Relaxed structures from a DFT study of interstitial C near the interface of amorphous HfO2 on amorphous InGaZn4O7

They can include metastable forms and reference structures, such as a clean host or a free molecule. Learned potentials proposed many of the starting structures, and made any amorphous part.

A periodic cell (CGa11Hf40In11O157Zn44, charge +2), relaxed in r2SCAN:
264
Lattice="11 0 0 0 11 0 0 0 26.5684" pbc="T T T"
O 4.391 8.617 0.119
O 10.941 7.038 0.408
O 2.971 6.476 0.659
O 9.716 9.423 0.793
In 1.434 2.457 0.878
O 6.782 9.024 0.911
Zn 7.23 7.145 1.035
Zn 0.119 10.72 1.132
O 6.167 5.55 1.312
Zn 5.884 1.795 1.439
Zn 2.951 8.371 1.38
O 1.336 4.446 1.494
O 5.077 10.984 1.543
In 8.056 10.541 1.572
Zn 9.951 7.666 1.911
Zn 4.428 6.023 1.962
O 10.829 1.565 2.066
O 1.669 9.652 2.084
O 7.807 1.483 2.312
Zn 3.33 0.064 2.37
Zn 5.607 9.211 2.518
O 2.585 1.836 2.55
O 5.405 3.268 2.611
O 8.906 4.214 2.725
Zn 6.926 4.421 2.722
Ga 9.289 2.436 2.773
O 8.329 7.289 2.8
O 4.311 7.866 2.843
Zn 1.488 5.337 3.17
O 0.254 6.856 3.348
Ga 0.842 8.633 3.507
O 7.084 10.033 3.58
In 3.714 3.287 3.734
O 3.47 5.534 3.653
O 10.221 9.51 3.704
Zn 0.954 1.973 3.774
O 4.045 10.612 4.143
In 9.033 5.835 4.16
Zn 5.845 0.311 4.402
O 1.709 3.685 4.425
O 9.977 2.043 4.533
Ga 3.727 7.203 4.537
Zn 8.323 8.827 4.455
Zn 10.123 0.114 4.74
O 7.086 4.989 4.659
O 2.256 8.449 4.68
O 5.014 2.126 5.045
O 1.321 0.411 5.148
Ga 2.782 10.131 5.32
Zn 6.329 3.455 5.461
O 8.348 7.332 5.7
O 5.071 7.486 5.748
O 10.072 5.098 5.847
Zn 1.063 4.8 5.944
Zn 9.565 3.194 6.104
Zn 6.489 6.211 6.124
O 8.822 10.607 6.062
O 0.185 8.969 6.196
O 5.986 10.933 6.422
O 2.351 6.161 6.46
Ga 1.181 1.433 6.705
C 0.212 7.965 6.724
Zn 4.643 1.381 6.777
O 7.754 2.575 6.758
Zn 5.421 9.067 6.816
Ga 7.596 0.692 6.946
O 0.457 3.087 6.933
O 5.324 4.518 6.889
O 3.358 9.539 6.992
In 9.328 6.569 7.42
O 2.851 1.19 7.475
Zn 3.699 5.239 7.523
Zn 2.322 7.665 7.725
O 0.187 0.366 7.826
Zn 9.65 10.17 7.784
O 7.515 5.623 7.971
In 6.572 3.699 8.439
O 6.368 8.416 8.419
O 5.296 2.017 8.502
Ga 2.671 10.51 8.54
O 8.09 0.253 8.679
Zn 0.631 3.929 8.747
O 9.443 8.456 8.689
O 10.572 5.548 8.755
O 2.6 4.173 8.931
O 3.681 6.897 8.945
O 1.554 9.043 8.869
Zn 3.335 2.401 9.24
Ga 0.302 1.002 9.564
Zn 4.674 8.449 9.581
In 6.681 6.491 9.688
O 4.178 10.296 9.686
O 2.089 0.821 9.925
Zn 5.535 0.773 9.941
O 10.675 2.652 9.868
In 7.647 9.386 9.873
O 5.363 4.878 10.063
In 10.986 8.926 10.304
Zn 8.325 1.395 10.381
O 7.404 3.144 10.392
O 10.197 10.865 10.42
In 3.322 5.505 10.512
Ga 10.27 5.917 10.508
O 8.417 6.139 10.89
O 6.914 0.052 11.043
O 4.205 2.074 11.017
O 0.584 7.084 11.023
O 6.071 8.035 10.951
Zn 5.646 3.394 11.421
O 8.946 8.874 11.48
In 3.26 10.934 11.618
Zn 8.413 4.289 11.662
Zn 10.768 2.662 11.844
O 10.413 4.574 11.768
O 1.542 9.743 11.929
O 2.313 4.547 12.087
O 3.723 6.89 12.13
Zn 2.058 7.919 12.192
O 9.085 1.596 12.28
Zn 9.455 10.633 12.251
Zn 2.799 2.637 12.419
Zn 8.292 7.419 12.579
O 4.731 9.767 12.614
Ga 5.149 7.959 12.693
Zn 6.404 10.791 12.939
O 1.043 1.805 12.965
Zn 0.559 5.437 13.116
O 5.143 4.018 13.184
O 3.698 0.971 13.443
O 6.559 7.004 13.449
O 8.17 4.092 13.567
Zn 3.48 5.117 13.636
Zn 1.015 10.861 13.731
O 6.535 1.619 13.755
O 1.384 7.092 13.787
Ga 8.273 2.26 13.866
O 9.55 6.651 13.88
O 10.209 9.951 13.878
Zn 6.482 5.075 14.018
O 7.192 9.571 14.243
Zn 10.74 8.107 14.348
O 2.963 3.209 14.42
O 10.927 4.242 14.635
Zn 4.087 10.273 14.634
Hf 4.815 2.248 14.691
O 4.528 8.196 14.696
O 2.196 9.714 14.865
Hf 1.146 2.684 14.993
O 9.32 1.505 15.172
Hf 9.281 5.243 15.351
O 3.115 5.757 15.44
Hf 2.576 7.71 15.432
Hf 8.742 10.316 15.372
O 0.982 0.845 15.596
O 7.277 5.879 15.638
Hf 6.523 7.824 15.552
O 4.754 0.68 16.003
O 5.119 3.766 16.036
O 8.467 8.334 16.115
O 8.198 3.736 16.222
O 0.65 7.926 16.156
O 7.518 0.461 16.519
O 10.252 9.984 16.615
O 1.825 3.313 16.813
Hf 1.313 10.274 16.874
O 5.382 6.574 17.011
O 5.863 9.107 16.993
Hf 3.386 4.629 17.121
O 9.818 6.01 17.123
Hf 8.723 2.052 17.223
O 2.906 8.782 17.182
Hf 6.607 4.705 17.387
Hf 10.106 8.015 17.471
Hf 5.841 0.066 17.66
O 1.946 0.7 18.075
O 10.238 3.502 18.067
Hf 4.465 7.919 18.192
O 10.159 1.019 18.282
O 7.243 2.862 18.334
O 2.967 6.227 18.294
Hf 0.904 2.306 18.51
O 4.886 4.264 18.497
O 0.336 9.38 18.632
O 7.685 5.815 18.744
O 8.749 8.656 18.91
O 7.498 0.294 18.982
O 4.747 9.868 18.971
O 5.087 1.485 19.204
O 2.315 3.795 19.219
Hf 9.565 5.098 19.184
O 0.271 6.824 19.295
Hf 9.357 10.597 19.541
O 5.63 7.394 19.821
Hf 4.185 3.223 20.085
Hf 1.838 5.67 20.067
Hf 7.199 1.974 20.311
Hf 7.654 7.665 20.277
O 8.632 3.625 20.388
Hf 1.079 8.773 20.359
O 0.623 1.996 20.512
O 2.389 10.322 20.515
O 2.762 7.573 20.579
Hf 4.349 10.963 20.551
O 10.941 4.657 20.734
O 8.972 1.099 20.846
O 8.972 6.391 20.938
O 10.874 10.347 21.026
O 5.89 3.394 21.121
O 3.327 1.664 21.19
O 3.596 5.025 21.16
O 8.324 9.507 21.269
O 6.154 0.506 21.434
Hf 9.997 2.723 21.561
Hf 4.679 7.352 21.645
Hf 1.575 0.707 21.809
O 4.689 9.424 21.882
O 10.952 7.995 22.025
O 6.687 7.963 22.148
O 1.413 5.951 22.277
Hf 10.227 5.875 22.451
O 7.861 2.511 22.691
O 5.723 5.857 22.658
Hf 6.562 10.016 22.709
Hf 9.837 9.867 22.78
O 10.837 1.144 22.932
O 1.709 9.713 22.94
O 1.754 3.307 22.977
Hf 6.542 4.039 22.979
Hf 3 4.716 23.116
O 10.306 3.914 23.207
O 3.549 7.244 23.345
O 8.261 5.45 23.446
Hf 1.522 7.719 23.422
O 8.251 10.851 23.575
O 4.618 3.468 23.653
O 8.815 8.232 23.721
O 2.312 1.031 23.783
Hf 7.09 7.051 24.064
O 5.701 0.593 24.263
Hf 0.545 2.487 24.449
O 10.953 6.693 24.388
O 6.024 8.874 24.51
O 10.796 9.639 24.633
Hf 7.772 1.493 24.657
Hf 4.036 1.883 24.87
Zn 9.126 4.121 24.895
O 2.49 5.639 24.873
Hf 1.829 10.418 24.926
O 7.175 3.545 24.995
O 9.571 2.045 25.115
O 5.593 6.103 25.265
O 2.14 8.414 25.272
Hf 3.91 7.151 25.44
Hf 9.846 8.072 25.532
O 2.336 2.868 25.628
O 10.957 4.082 25.749
O 3.627 10.995 25.756
O 8.167 7.023 25.894
Hf 5.549 10.2 26.049
O 0.87 0.715 26.194
Zn 5.889 4.382 26.264
O 7.249 0.428 26.357
O 5.05 2.609 26.414
Hf 1.125 5.561 26.392

A periodic cell (CGa11Hf40In11O157Zn44, charge +2), relaxed in r2SCAN:
264
Lattice="11 0 0 0 11 0 0 0 26.5684" pbc="T T T"
O 4.284 8.701 0.131
O 2.873 6.541 0.636
O 10.918 7.175 0.57
In 1.357 2.608 0.777
O 9.68 9.509 0.932
O 6.665 8.914 0.957
Zn 7.237 7.088 1.096
Zn 0.069 10.838 1.06
O 5.316 0.066 1.405
Zn 5.927 1.918 1.442
O 1.219 4.548 1.415
O 6.077 5.547 1.356
Zn 2.792 8.4 1.421
Zn 3.414 0.322 1.55
In 7.88 10.482 1.575
Zn 4.329 6.057 1.944
O 10.769 1.631 1.967
O 1.8 10.014 1.987
O 7.734 1.443 2.21
Zn 10.074 7.923 2.164
O 2.569 1.889 2.346
O 8.815 4.131 2.537
Zn 5.364 9.245 2.528
Ga 9.19 2.37 2.702
Zn 6.847 4.45 2.739
O 5.449 3.187 2.801
O 8.359 7.171 2.837
O 4.129 7.798 2.917
Zn 1.426 5.19 3.156
Zn 0.828 1.937 3.624
O 3.394 5.395 3.569
O 0.044 6.495 3.627
O 6.966 9.966 3.568
In 3.651 3.157 3.722
O 4 10.583 3.705
O 10.087 9.159 3.912
Ga 2.275 10.145 3.861
In 9.104 5.566 4.012
O 1.623 3.54 4.333
Zn 8.082 8.575 4.289
Zn 5.689 0.256 4.393
O 1.984 8.405 4.448
O 9.786 1.933 4.465
Ga 3.337 7.027 4.541
O 7.159 4.885 4.687
Zn 9.961 10.975 4.688
O 1.098 0.328 4.814
Ga 0.236 7.957 4.758
O 4.893 2.051 5.124
Zn 6.266 3.348 5.435
O 4.521 7.848 5.848
Zn 1.004 4.638 5.874
O 9.973 5.036 5.874
O 7.787 7.561 5.958
Zn 9.548 3.094 6.107
O 2.346 6.016 6.127
O 8.901 10.448 6.19
Zn 6.663 5.981 6.28
O 6.193 10.898 6.316
Ga 1.199 1.218 6.514
O 10.978 7.892 6.556
C 3.671 8.45 6.676
Zn 6.51 8.978 6.695
Zn 4.676 1.116 6.805
O 7.746 2.536 6.772
O 0.499 2.927 6.823
O 5.347 4.62 6.867
Ga 7.772 0.652 6.994
O 2.834 0.752 7.187
O 4.166 9.409 7.325
In 9.418 6.622 7.415
Zn 1.92 7.683 7.41
Zn 10.21 9.599 7.409
Zn 3.642 5.316 7.508
O 0.048 0.351 7.647
O 7.66 5.504 8.047
O 5.179 1.994 8.489
In 6.543 3.644 8.454
O 6.542 8.312 8.494
Ga 2.749 10.473 8.582
Zn 0.655 3.857 8.653
O 10.717 5.556 8.7
O 1.49 9.146 8.708
O 7.708 0.322 8.792
O 9.476 8.409 8.79
O 2.615 4.144 8.852
O 3.564 6.874 8.878
Zn 3.363 2.419 9.314
Ga 0.265 0.957 9.383
Zn 4.729 8.387 9.435
Zn 5.773 0.586 9.711
In 6.777 6.44 9.731
O 2.087 0.87 9.77
O 10.683 2.615 9.786
O 4.232 10.275 9.751
In 7.799 9.375 9.908
O 5.372 4.861 10.041
In 0.057 8.964 10.318
O 7.396 3.131 10.419
O 10.183 10.887 10.372
Zn 8.319 1.38 10.461
In 3.31 5.536 10.474
Ga 10.377 5.911 10.457
O 8.523 6.135 10.895
O 6.071 8 10.928
O 0.676 7.102 10.978
O 4.156 2.084 11.085
O 6.968 10.994 11.148
Zn 5.639 3.363 11.429
O 9.055 8.876 11.549
Zn 8.491 4.271 11.638
In 3.384 10.994 11.619
O 10.488 4.551 11.715
Zn 10.838 2.626 11.758
O 1.636 9.783 11.871
O 2.332 4.575 12.066
O 3.764 6.867 12.164
Zn 2.123 7.947 12.178
O 9.145 1.611 12.302
Zn 9.523 10.653 12.275
Zn 2.793 2.671 12.433
Zn 8.364 7.4 12.575
Ga 5.202 7.958 12.648
O 4.77 9.761 12.668
O 1.061 1.806 12.972
Zn 6.447 10.78 13.004
Zn 0.589 5.432 13.102
O 5.176 4.021 13.202
O 6.622 7.035 13.438
O 3.72 0.963 13.505
O 8.214 4.099 13.55
Zn 3.515 5.144 13.618
Zn 1.083 10.881 13.727
O 6.571 1.629 13.8
O 1.415 7.108 13.755
Ga 8.31 2.268 13.879
O 9.612 6.635 13.871
O 10.268 9.972 13.919
Zn 6.525 5.104 13.971
Zn 10.775 8.11 14.348
O 7.227 9.585 14.331
O 2.981 3.23 14.411
O 10.957 4.237 14.634
Zn 4.129 10.264 14.646
Hf 4.836 2.254 14.704
O 4.578 8.184 14.729
O 2.224 9.722 14.857
Hf 1.176 2.683 15.005
O 9.342 1.507 15.198
Hf 9.295 5.23 15.323
Hf 2.617 7.711 15.39
Hf 8.809 10.301 15.431
O 3.119 5.754 15.455
O 1.014 0.85 15.636
O 7.285 5.881 15.621
Hf 6.574 7.84 15.553
O 4.801 0.683 16.03
O 5.109 3.768 16.073
O 0.688 7.908 16.145
O 8.533 8.312 16.131
O 8.19 3.734 16.209
O 7.585 0.427 16.603
O 10.304 9.963 16.708
O 1.859 3.302 16.832
Hf 1.36 10.242 16.882
O 5.394 6.551 17.024
Hf 3.389 4.654 17.145
O 9.81 5.975 17.096
O 2.958 8.765 17.143
O 5.925 9.085 17.051
Hf 8.75 2.072 17.224
Hf 6.604 4.705 17.366
Hf 10.185 7.954 17.505
Hf 5.857 0.055 17.684
O 1.952 0.662 18.125
O 10.253 3.484 18.063
Hf 4.491 7.92 18.18
O 10.142 1.004 18.327
O 7.253 2.848 18.334
O 2.969 6.24 18.371
Hf 0.911 2.275 18.517
O 4.893 4.287 18.518
O 0.517 9.234 18.649
O 7.691 5.842 18.744
O 8.815 8.628 18.937
O 4.703 9.885 18.98
O 7.44 0.247 19.074
O 5.107 1.5 19.24
O 2.296 3.801 19.24
Hf 9.581 5.093 19.163
O 0.179 6.659 19.222
Hf 9.303 10.596 19.572
O 5.582 7.367 19.845
Hf 4.177 3.246 20.089
Hf 1.792 5.661 20.088
Hf 7.639 7.602 20.224
Hf 7.177 1.985 20.33
O 8.621 3.618 20.389
O 0.588 1.992 20.518
Hf 1.106 8.859 20.466
Hf 4.371 10.986 20.582
O 2.667 7.531 20.73
O 2.406 10.362 20.669
O 10.903 4.641 20.782
O 8.944 1.108 20.877
O 8.938 6.351 20.951
O 10.819 10.354 21.031
O 5.878 3.427 21.134
O 3.336 1.705 21.172
O 3.517 4.958 21.266
O 8.305 9.475 21.28
O 6.147 0.519 21.504
Hf 9.969 2.737 21.559
Hf 4.66 7.319 21.693
O 4.758 9.387 21.833
Hf 1.592 0.821 21.875
O 6.718 7.859 22.129
O 10.916 7.92 22.054
O 1.349 5.862 22.372
Hf 10.161 5.874 22.468
Hf 6.661 9.91 22.606
O 7.823 2.534 22.705
O 5.653 5.859 22.776
O 1.629 3.063 22.873
Hf 9.903 9.867 22.854
O 10.831 1.093 23.026
Hf 6.471 4.037 23.003
O 1.424 9.694 22.985
O 10.245 3.909 23.24
Hf 2.821 4.534 23.155
O 3.553 7.454 23.403
O 8.226 5.458 23.48
Hf 1.508 7.66 23.452
O 8.25 10.879 23.506
O 2.564 0.843 23.742
O 4.541 3.449 23.664
O 8.799 8.266 23.794
Hf 7.072 7.058 24.118
O 5.616 0.675 24.418
Hf 0.365 2.522 24.497
O 10.925 6.741 24.524
O 6.043 8.898 24.466
Hf 7.716 1.46 24.621
O 2.429 5.725 24.811
O 10.681 9.753 24.803
Hf 4.008 1.897 24.932
Zn 9.012 4.168 24.945
Hf 1.738 10.444 24.933
O 7.068 3.535 25.011
O 9.456 2.118 25.186
O 2.047 8.465 25.304
O 5.562 6.184 25.352
O 2.245 2.97 25.462
Hf 3.87 7.215 25.455
Hf 9.793 8.134 25.651
O 10.87 4.166 25.762
O 8.158 6.997 25.943
O 3.492 0.11 26.022
Hf 5.558 10.199 26.026
O 0.788 0.869 26.092
O 7.377 0.221 26.217
Zn 5.816 4.432 26.268
Hf 1.019 5.718 26.34
O 4.922 2.716 26.529

A periodic cell (CGa11Hf40In11O157Zn44, charge +2), relaxed in r2SCAN:
264
Lattice="11 0 0 0 11 0 0 0 26.5684" pbc="T T T"
O 4.35 8.732 0.061
O 2.934 6.562 0.605
O 10.968 7.192 0.586
In 1.417 2.647 0.797
O 6.76 8.947 0.9
O 9.754 9.53 0.957
Zn 7.307 7.11 1.111
Zn 0.127 10.872 1.065
Zn 2.854 8.447 1.336
O 5.388 0.095 1.376
Zn 5.973 1.956 1.443
O 6.14 5.555 1.35
O 1.314 4.59 1.451
In 7.96 10.53 1.538
Zn 3.484 0.348 1.572
Zn 4.36 6.022 1.884
O 10.835 1.669 1.97
O 1.843 10.01 1.99
O 7.803 1.502 2.143
Zn 10.18 7.946 2.215
O 2.621 1.906 2.366
Zn 5.497 9.296 2.455
O 8.869 4.176 2.583
Ga 9.25 2.414 2.694
Zn 6.893 4.452 2.742
O 4.266 7.856 2.738
O 5.479 3.198 2.824
O 8.426 7.229 2.835
Zn 1.507 5.24 3.216
Zn 0.886 1.951 3.643
O 3.465 5.482 3.612
O 7.071 10.008 3.553
O 0.098 6.489 3.694
O 4.051 10.557 3.658
In 3.693 3.182 3.757
Ga 2.324 10.123 3.848
O 10.279 9.142 3.954
In 9.081 5.636 4.074
Zn 8.211 8.639 4.32
Zn 5.718 0.208 4.407
O 9.838 1.907 4.442
O 1.683 3.553 4.375
Ga 3.767 7.183 4.408
O 2.19 8.371 4.524
O 7.144 4.846 4.687
Zn 10.035 10.961 4.665
O 1.186 0.326 4.837
Ga 0.413 7.905 4.84
O 4.905 1.971 5.119
Zn 6.279 3.291 5.425
O 5.062 7.398 5.677
Zn 0.922 4.565 5.92
O 9.922 4.957 5.886
O 7.95 7.476 5.887
Zn 9.481 3.027 6.085
Zn 6.428 6.003 6.134
O 8.925 10.456 6.145
O 6.111 10.738 6.338
Ga 1.189 1.192 6.54
O 2.131 5.883 6.486
Zn 6.391 8.729 6.526
O 10.978 7.871 6.601
O 7.699 2.429 6.743
Zn 4.65 1.095 6.817
C 3.273 8.503 6.752
O 3.77 9.528 6.752
O 0.413 2.843 6.857
O 5.282 4.453 6.867
Ga 7.693 0.536 6.968
O 2.803 0.834 7.352
In 9.34 6.578 7.357
Zn 10.148 9.538 7.385
Zn 3.618 5.19 7.49
O 0.139 0.22 7.706
Zn 1.692 7.311 7.791
O 7.562 5.491 7.981
In 6.519 3.604 8.423
O 6.388 8.307 8.416
O 5.159 1.948 8.499
Zn 0.621 3.868 8.653
O 10.74 5.622 8.68
Ga 2.483 10.544 8.718
O 7.663 0.263 8.773
O 9.387 8.383 8.786
O 1.455 9.041 8.803
O 2.567 4.084 8.928
O 3.475 6.842 8.917
Zn 3.328 2.363 9.298
Ga 0.127 0.991 9.394
Zn 4.63 8.341 9.438
O 4.109 10.228 9.619
Zn 5.701 0.518 9.677
In 6.714 6.419 9.662
O 10.569 2.652 9.767
O 1.938 0.897 9.902
In 7.702 9.334 9.862
O 5.334 4.831 10.034
In 10.934 8.959 10.35
O 7.353 3.102 10.4
Ga 10.314 5.906 10.439
O 10.081 10.891 10.378
Zn 8.236 1.339 10.455
In 3.299 5.471 10.496
O 8.458 6.113 10.855
O 6.025 7.979 10.88
O 0.581 7.107 11.009
O 4.111 2.031 11.083
O 6.88 10.967 11.123
Zn 5.602 3.319 11.411
O 8.964 8.875 11.535
Zn 8.439 4.25 11.612
In 3.344 10.969 11.626
O 10.439 4.547 11.697
Zn 10.779 2.621 11.758
O 1.591 9.77 11.875
O 2.285 4.558 12.089
O 3.726 6.853 12.15
Zn 2.079 7.928 12.154
O 9.084 1.599 12.296
Zn 9.432 10.643 12.285
Zn 2.749 2.648 12.426
Zn 8.324 7.37 12.548
Ga 5.167 7.938 12.619
O 4.735 9.736 12.619
O 1.014 1.802 12.967
Zn 6.399 10.774 12.994
Zn 0.554 5.431 13.079
O 5.14 4.003 13.18
O 6.582 7.026 13.417
O 3.699 0.931 13.513
O 8.179 4.093 13.531
Zn 3.48 5.12 13.625
Zn 1.044 10.871 13.719
O 6.54 1.619 13.793
O 9.584 6.632 13.844
O 1.394 7.102 13.753
Ga 8.277 2.266 13.882
O 10.232 9.96 13.903
Zn 6.487 5.089 13.955
Zn 10.751 8.099 14.338
O 7.198 9.589 14.316
O 2.954 3.206 14.404
O 10.931 4.235 14.617
Hf 4.809 2.243 14.703
O 4.553 8.197 14.718
Zn 4.1 10.255 14.654
O 2.193 9.717 14.856
Hf 1.143 2.677 14.999
O 9.332 1.508 15.186
Hf 9.272 5.229 15.301
Hf 2.595 7.707 15.385
Hf 8.787 10.293 15.422
O 3.107 5.75 15.45
Hf 6.549 7.839 15.538
O 0.99 0.844 15.63
O 7.262 5.876 15.597
O 4.782 0.683 16.036
O 5.098 3.767 16.059
O 0.671 7.907 16.14
O 8.512 8.306 16.111
O 8.179 3.728 16.192
O 7.571 0.437 16.582
O 10.283 9.957 16.698
O 1.845 3.298 16.82
Hf 1.34 10.243 16.878
O 5.394 6.564 17.013
O 5.911 9.094 17.034
Hf 3.38 4.645 17.138
O 9.791 5.973 17.072
O 2.942 8.768 17.14
Hf 8.749 2.069 17.218
Hf 6.603 4.711 17.354
Hf 10.169 7.949 17.496
Hf 5.857 0.062 17.678
O 10.256 3.484 18.05
O 1.951 0.66 18.116
Hf 4.485 7.931 18.171
O 10.156 1.006 18.311
O 7.263 2.868 18.329
O 2.97 6.243 18.35
Hf 0.915 2.276 18.512
O 4.899 4.295 18.503
O 7.696 5.846 18.736
O 0.487 9.246 18.659
O 8.799 8.64 18.911
O 4.71 9.893 18.979
O 7.465 0.268 19.052
Hf 9.591 5.093 19.15
O 5.12 1.508 19.231
O 2.311 3.81 19.219
O 0.182 6.646 19.188
Hf 9.325 10.597 19.567
O 5.591 7.371 19.827
Hf 4.193 3.259 20.082
Hf 1.806 5.675 20.067
Hf 7.651 7.597 20.201
Hf 7.2 1.998 20.319
O 8.641 3.631 20.382
O 0.606 2.008 20.518
Hf 1.131 8.886 20.465
Hf 4.394 0.002 20.579
O 2.691 7.548 20.689
O 2.428 10.383 20.674
O 10.921 4.651 20.776
O 8.968 1.123 20.861
O 8.967 6.363 20.93
O 10.843 10.377 21.036
O 5.897 3.442 21.123
O 3.359 1.723 21.169
O 3.529 4.968 21.249
O 8.338 9.479 21.262
O 6.173 0.535 21.494
Hf 9.984 2.751 21.564
Hf 4.684 7.336 21.677
O 4.796 9.399 21.817
Hf 1.615 0.846 21.882
O 10.945 7.939 22.049
O 6.75 7.859 22.105
O 1.373 5.888 22.36
Hf 10.188 5.889 22.449
Hf 6.711 9.914 22.571
O 7.856 2.559 22.686
O 5.662 5.875 22.766
O 1.656 3.079 22.878
Hf 9.944 9.884 22.864
O 10.858 1.117 23.034
Hf 6.492 4.06 22.989
O 1.441 9.716 22.992
Hf 2.845 4.554 23.142
O 10.276 3.934 23.245
O 3.568 7.489 23.382
O 8.251 5.48 23.455
Hf 1.523 7.677 23.463
O 8.284 10.903 23.476
O 2.601 0.864 23.745
O 4.565 3.473 23.661
O 8.836 8.291 23.799
Hf 7.118 7.081 24.113
O 5.651 0.724 24.427
O 6.097 8.929 24.428
Hf 0.395 2.546 24.511
O 10.953 6.761 24.534
Hf 7.755 1.486 24.597
O 2.451 5.754 24.792
O 10.713 9.771 24.815
Hf 4.038 1.93 24.946
Zn 9.047 4.201 24.943
Hf 1.774 10.47 24.94
O 7.103 3.559 24.99
O 9.486 2.151 25.183
O 5.608 6.206 25.34
O 2.078 8.489 25.314
Hf 3.916 7.232 25.418
O 2.278 3.005 25.471
Hf 9.832 8.149 25.67
O 10.906 4.188 25.788
O 8.206 6.993 25.936
O 3.525 0.146 26.036
Hf 5.619 10.231 25.993
O 0.826 0.901 26.092
O 7.447 0.232 26.177
Zn 5.877 4.458 26.259
Hf 1.067 5.734 26.358
O 4.957 2.757 26.538
